DFT results

When hexagonal ordered AlSe$_{0.5}$S$_{0.5}$ in P-6m2 (under biaxial strain of +1.5% in the (0001) plane) is calculated with PBE+D3(BJ), the static k value is 8.

When SnGeP2 in I-42d is calculated with LDA (remark: doubtful: it includes the strain energy of another functional's geometry), the formation enthalpy is 0.1 eV per atom.

We ran r²SCAN on rhombohedral Ga$_3$Al$_2$As$_3$Bi$_2$ in R3m and found that its calculated energy gap is 0.0 eV.

We ran r²SCAN on InGa2AlS6 in R3 and found that its calculated minimum direct band gap is 1.918 eV.